{"formula": "Ni4RhPt4", "sg": "#139", "xc": "r2SCAN meta-GGA", "average volume per atom [Å3/atom]": 13}
{"formula": "C24H34O2S2", "sg": "#2", "xc": "r²SCAN+rVV10", "hole effective mass at 4 degrees from the crystallographic a direction [m_0]": 4.6, "m_h* (10° from b*) [m_0]": 21}
{"formula": "Rb2KAgF5", "sg": "C2/m", "xc": "HSE06 hybrid DFT", "calculated bandgap [eV]": 1.9}
{"formula": "AgTeO3", "sg": "#14", "xc": "r²SCAN shifted to the HSE06 gap", "direct-transition absorption onset at α = 1 × 10⁴ cm⁻¹ [eV]": 3.23, "calculated absorption onset energy minus bandgap [eV]": 0.21, "direct-transition absorption onset at α = 10 × 10⁴ cm⁻¹ [eV]": 3.57, "α_dir(589 nm) [per μm]": 0.00, "η_max of an ideal 0.5 μm thick solar cell (direct transitions only) [%]": 2.4}
{"formula": "Sr2Ru3O8", "sg": "C2/m", "xc": "r2SCAN meta-GGA", "maximum spin moment within an atomic sphere [μB]": 1.05}
{"formula": "Y2Ru5Zn5", "sg": "#47", "xc": "r2SCAN meta-GGA", "average volume per atom [Å3/atom]": 16}
{"formula": "Na2ZnO2", "sg": "#14", "xc": "r2SCAN meta-GGA", "bandgap (r2SCAN, SOC not included) [eV]": 2.05}
{"formula": "PtTlH4", "sg": "#15", "xc": "r2SCAN meta-GGA", "absorption cross section per particle volume (C_abs/V) for a small sphere immersed in water, 400 to 700 nm [μm²/μm³]": 9.8, "absorption cross section per particle volume (C_abs/V) for a small sphere immersed in water, 700 to 1350 nm [μm²/μm³]": 10}
{"formula": "K2SiH5F", "sg": "I4mm", "xc": "r2SCAN meta-GGA", "electron DOS mass m_de [m_0]": 0.58, "effective density of states in the conduction band at 300 K [cm^-3]": 1.1e+19, "splitting between the lowest and second-lowest conduction bands [eV]": 3.03, "hole effective mass [m_0]": 1.4, "m_dh* [m_0]": 1.4, "effective density of states in the valence band at 300 K [cm^-3]": 4.2e+19}
{"formula": "Au5Zn2Ga2", "sg": "#12", "xc": "r2SCAN meta-GGA", "number of electrons in occupied 4p states per Ga atom": 2.3, "occupied Ga 4p band centre relative to E_F [eV]": -4.02}
{"formula": "Ba5Ga2Ge7", "sg": "#12", "xc": "r2SCAN meta-GGA", "Bader partial charge averaged over Ba sites [e]": 1.22, "Bader partial charge averaged over Ga sites [e]": -0.16, "Bader partial charge averaged over Ge sites [e]": -0.83}
{"formula": "ZrIr2Pd", "sg": "P4/mmm", "xc": "r2SCAN meta-GGA", "PDOS(E_F) of zirconium 4d orbitals per eV per atom of Zr": 0.20, "PDOS(E_F) of iridium 5d orbitals per eV per atom of Ir": 0.80, "PDOS(E_F) of palladium 4d orbitals per eV per atom of Pd": 0.35}